## InAl3P3Sb (Pmm2)
PET-MAD-S 1.6 (machine-learned potential) results
frequency of the lowest Γ-point optical mode (negative values denote imaginary frequencies): 64.49 cm-1

## Cu3NCl2I (Pm)
r2SCAN meta-GGA results
frequency of the lowest Γ-point optical mode (negative values denote imaginary frequencies): -71.10 cm-1

## HfCo3 (Pm-3m)
PET-OMat-S (machine-learned potential) results
frequency of the lowest Γ-point optical mode (negative values denote imaginary frequencies): 114.2 cm-1

## Ca2LiO2Br (R-3m)
SevenNet-0 (machine-learned potential) results
frequency of the lowest Γ-point optical mode (negative values denote imaginary frequencies): 65.86 cm-1

## wurtzite InP (P63mc), -0.8% uniaxial strain along [11-20]
r2SCAN meta-GGA results
frequency of the lowest Γ-point optical mode (negative values denote imaginary frequencies): 53.53 cm-1

## ZnInGaS4 (I-4)
DFT (PBEsol) results
frequency of the lowest Γ-point optical mode (negative values denote imaginary frequencies): 88.16 cm-1
average electronic part of the relative permittivity: 6.387
long-wavelength index of refraction (isotropic average): 2.527
birefringence Δn (ne − no): -0.028

## WMo2S5Te (P3m1), (0001) biaxial strain, ε = +1%
GFN1-xTB (tight binding) results
remark: doubtful: it relaxed to a cell whose proportions differ from the given one's by over 8%
frequency of the lowest Γ-point optical mode (negative values denote imaginary frequencies): 20.30 cm-1

## ordered W0.5Mo0.5Al (Cmmm)
PET-OMAD-S (machine-learned potential) results
frequency of the lowest Γ-point optical mode (negative values denote imaginary frequencies): -53.19 cm-1

## NbRhCu4 (F-43m), under 6 GPa
r2SCAN meta-GGA results
frequency of the lowest Γ-point optical mode (negative values denote imaginary frequencies): 104.2 cm-1

## Pb5ZnSe6 (C2/m)
PET-MAD-S 1.6 (machine-learned potential) results
frequency of the lowest Γ-point optical mode (negative values denote imaginary frequencies): -78.27 cm-1

## LaZrPd2Ge2 (P-3m1), using the LaZrNi2Ge2 cell parameters
r2SCAN meta-GGA results
frequency of the lowest Γ-point optical mode (negative values denote imaginary frequencies): -89.25 cm-1

## Ta5Cr (P4/mmm)
HSE06 hybrid DFT results
frequency of the lowest Γ-point optical mode (negative values denote imaginary frequencies): 26.12 cm-1

## Cd4Co (I4/m), +0.75% biaxial strain in the (001) plane
PET-OMat-S (machine-learned potential) results
frequency of the lowest Γ-point optical mode (negative values denote imaginary frequencies): 41.72 cm-1

## alpha-SnS (Pnma), -2.25% uniaxial strain along [010], other dimensions held
DFT (PBEsol) results
frequency of the lowest Γ-point optical mode (negative values denote imaginary frequencies): 37.41 cm-1

## W2NiAl3 (R-3m), [0001] axis strained uniaxially by -4.5%
CHGNet 0.3.0 (machine-learned potential) results
frequency of the lowest Γ-point optical mode (negative values denote imaginary frequencies): -69.33 cm-1

## LaAlCO (R-3m)
SevenNet-l3i5+D3(BJ) (machine-learned potential) results
frequency of the lowest Γ-point optical mode (negative values denote imaginary frequencies): 77.34 cm-1

## TiRhNi2 (I4/mmm), on the lattice of TiRhCu2
r2SCAN meta-GGA results
frequency of the lowest Γ-point optical mode (negative values denote imaginary frequencies): 133.1 cm-1

## Mg2Cu3Bi (R-3m)
MACE-MPA-0 (machine-learned potential) results
frequency of the lowest Γ-point optical mode (negative values denote imaginary frequencies): 58.61 cm-1

## Ba2MgS2Br2 (I4/mmm), -2% biaxial strain in the (100) plane
DFT (PBEsol) results
frequency of the lowest Γ-point optical mode (negative values denote imaginary frequencies): 49.10 cm-1
average electronic part of the relative permittivity: 4.533
long-wavelength index of refraction (isotropic average): 2.129

## D022 NbAl3 (I4/mmm), uniaxially strained by -1.5% along [100], zero transverse strain
DFT (PBEsol) results
frequency of the lowest Γ-point optical mode (negative values denote imaginary frequencies): 176.4 cm-1

## L12 FePd3
MACE-MPA-0 (machine-learned potential) results
frequency of the lowest Γ-point optical mode (negative values denote imaginary frequencies): 130.5 cm-1

## ordered Sn0.125Si0.875 (Cm), (001) biaxial strain, ε = -0.8%
HSE06 hybrid DFT results
frequency of the lowest Γ-point optical mode (negative values denote imaginary frequencies): 75.44 cm-1

## LaNiO2 (P4/mmm), -2.4% biaxial strain in the (001) plane
PET-OMat-S (machine-learned potential) results
frequency of the lowest Γ-point optical mode (negative values denote imaginary frequencies): -98.92 cm-1

## Cs2KCdF6 (C2/m)
r2SCAN meta-GGA results
remark: doubtful
frequency of the lowest Γ-point optical mode (negative values denote imaginary frequencies): 31.55 cm-1